Simulation summary

freestanding ZrO2 membrane with (-111) faces and 6 cation layers, derived from the monoclinic P21/c polymorph, bare slab, 1 Zn_Zr + 1 V_O per 44 Å² cell, Zn in the 2nd cation layer by one-shot HSE06 on r²SCAN+rVV10 orbitals and geometries (remark: not checked against measurements; the k-mesh can miss a band edge) => ionization potential (IP) at the face nearest the dopants 7.56 eV, VBM depth below the far-side vacuum level 7.59 eV, electron affinity E_ea of the film face nearer the dopant atoms 2.41 eV, E_vac − E_CBM at the far surface 2.43 eV, calculated band gap E_g (counting any surface states) 5.16 eV
a free-standing (110) film of 6 cation layers cut from rutile (P42/mnm) TiO2, 2×1 cell, bare, doped with 1 Zn for Ti and 1 O vacancy per 38 Å² cell, dopants in the second cation layer by one-shot HSE06 on r²SCAN+rVV10 orbitals and geometries (remark: not checked against measurements; the k-mesh can miss a band edge) => ionization potential (IP) at the face nearest the dopants 8.72 eV, VBM depth below the far-side vacuum level 8.25 eV